Computed values

With r²SCAN+rVV10, we obtain for the (001) surface of AgAlS2 in P-4m2 (remark: may be polar) a surface energy of 1.4 J m-2.